{"compound": "diamond cubic elemental silicon", "space_group": "Fd-3m, no. 227", "system": "vacancy–hydrogen defect pair (Vac_Si–H_i), charge -1, spin 1, about C3v symmetry, nucleus: Si with 4 Si at 2.36 Å, 3.95 Å from the atom with the most spin, mean of 3 alike", "method": "DFT-HSE06", "remark": "the ground state is unsure", "N↑ − N↓ in the atom's Voronoi cell [electrons]": 0.023, "PAW-sphere s spin population of the atom [electrons]": 0.002, "N_p↑ − N_p↓ in the atom's PAW sphere [electrons]": 0.009, "d-projected spin magnetization within the atom's PAW sphere [electrons]": 0.001}